SCAN predicts that a neutral $\mathrm{Va_{Re}}$ center (site 2 of 2) in tungsten rhenium boride (WRe$_{3}$B$_{8}$) in Cm, monoclinic (supercell size: 24 atoms) has a density of states N(E) averaged over approximately E$_{F}$ ± 0.4 eV of 0.260 states/eV per atom. GGA-PBE gives a $\mathrm{As_{Se}}$ center (site 2 of 5) in Cd$_{4}$Hg$_{2}$SSe$_{5}$ in P3m1, trigonal (1 out of 15) a length of lattice vector a of 4.357 Å, a unit-cell edge length c of 21.53 Å, a mean dopant-site bond length (CN = 4) of 2.617 Å and a change in average atomic volume of -0.215 %. GGA-PBE gives a $\mathrm{Ga_{Pt}}$ center (next to 6 Cu and 6 Pt) in intermetallic IrPt$_{2}$Cu$_{3}$ in P3m1, trigonal (x_Ga = 25%) a length of lattice vector a of 2.722 Å, a unit-cell edge length c of 12.98 Å, a mean dopant-site bond length (CN = 12) of 2.666 Å and a change in average atomic volume of -0.361 %. GGA-PBEsol predicts that a neutral Ti vacancy in ZrTiN2 in R-3m (32-atom cell) has a density of states N(E) averaged over approximately E$_{F}$ ± 0.4 eV of 0.318 states/eV per atom.